{"formula": "W₂C", "sg": "P3̄1m", "case": "vacancy-mediated iridium diffusion, substitutional on the W site, paired with V_W", "xc": "r2SCAN", "Bader charge of Ir (in the lowest state) [e]": -0.25, "magnetic moment of Ir (in the lowest state) [μB]": 0, "relaxation volume (in the lowest state) [Å³]": -4.6, "shortest Ir-C distance (in the lowest state) [Å]": 2.04}
{"formula": "Au", "sg": "Fm3̄m", "case": "substitutional iridium atom (Ir_{Au})", "xc": "r2SCAN", "Bader charge of Ir [e]": 0.01, "magnetic moment of Ir [μB]": 0, "relaxation volume [Å³]": -3.4, "shortest Ir-Au distance [Å]": 2.88}
{"formula": "Ni₂Si", "sg": "Pnma", "case": "iridium incorporated on the silicon sublattice (Ir_{Si})", "xc": "r2SCAN", "Bader charge of Ir [e]": -0.63, "magnetic moment of Ir [μB]": 0, "relaxation volume [Å³]": 6.5, "shortest Ir-Ni distance [Å]": 2.43, "shortest Ir-Si distance [Å]": 2.57}
{"formula": "clean Ir(111)", "case": "Ir atom (bonded to 5 C, and to 3 Ir of the surface) of intact adsorbed (1,3-cyclohexadiene)(methylcyclopentadienyl)iridium, surface concentration Γ = 0.98 nm⁻²", "xc": "r2SCAN on r2SCAN+rVV10 geometries", "remark": "partly dissociated, with a bond stretched by over 18%", "Bader charge of Ir (ground state) [e]": 0.37, "Bader charge of Ir (with the core hole, counting its charge) [e]": 0.17, "adsorbate's gain of Bader electrons with the core hole (which overstates the charge transfer)": 1.04}
{"formula": "Mo", "sg": "Im3̄m", "case": "cleavage fracture on a (100) plane decorated with Ir_Mo substitutional defects, 2.52 Ir atoms/nm² (1 per 4 primitive surface cells), charge-neutral supercell, cleaved between atomic layers 1.58 Å apart, Ir on the relaxed cleavage surface", "xc": "r2SCAN", "remark": "r2SCAN probably overstates the clean faces' magnetism", "Bader charge of Ir [e]": -1.15, "shortest Ir-Mo distance [Å]": 2.597, "height of Ir above the outermost host atom [Å]": -0.08}
{"formula": "HfC", "sg": "Fm3̄m", "case": "iridium incorporated on the carbon sublattice (Ir_{C})", "xc": "r2SCAN", "Bader charge of Ir [e]": -1.66, "magnetic moment of Ir [μB]": 0, "relaxation volume [Å³]": 17.0, "shortest Ir-Hf distance [Å]": 2.50}
{"formula": "Re", "sg": "P6₃/mmc", "case": "vacancy-mediated iridium diffusion, substitutional on the Re site, paired with V_Re", "xc": "r2SCAN", "Bader charge of Ir (in the lowest state) [e]": -0.81, "magnetic moment of Ir (in the lowest state) [μB]": 0, "relaxation volume (in the lowest state) [Å³]": -5.6, "shortest Ir-Re distance (in the lowest state) [Å]": 2.71}
{"formula": "Ta2N", "sg": "P-31m", "case": "interstitial Ir", "xc": "r2SCAN", "Bader charge of Ir [e]": -1.42, "magnetic moment of Ir [μB]": 0, "relaxation volume [Å³]": 18.9, "shortest Ir-Ta distance [Å]": 2.42, "shortest Ir-N distance [Å]": 2.64}
{"formula": "extra iridium atom in H-free silicon oxycarbide glass containing 9% C", "case": "q = +1, mean over supercells", "xc": "r2SCAN", "remark": "the glass is a bond-switching model", "Bader charge of Ir (at the start of migration) [e]": -0.33, "net spin moment (at the start of migration) [μB]": 0.0, "distance from Ir to its nearest atom (at the start of migration) [Å]": 2.06, "strain energy of the glass (at the start of migration) [eV]": 5.52}
{"formula": "Ir interstitial in a-Y₂O₃", "case": "q = 0, mean over supercells", "xc": "r2SCAN", "remark": "a learned potential made the glass", "Bader charge of Ir (at the start of migration) [e]": -0.23, "net spin moment (at the start of migration) [μB]": 1, "distance from Ir to its nearest atom (at the start of migration) [Å]": 1.94, "strain energy of the glass (at the start of migration) [eV]": 1.33}
{"formula": "AlOs", "sg": "Pm3̄m", "case": "vacancy-mediated iridium diffusion, substitutional on the Al site, paired with V_Al", "xc": "r2SCAN", "remark": "in the lowest pair an atom of Os has filled the Al vacancy and left its own site empty", "Bader charge of Ir (in the lowest state) [e]": -0.50, "magnetic moment of Ir (in the lowest state) [μB]": 0, "relaxation volume (in the lowest state) [Å³]": -0.5, "shortest Ir-Os distance (in the lowest state) [Å]": 2.57, "shortest Ir-Al distance (in the lowest state) [Å]": 2.81}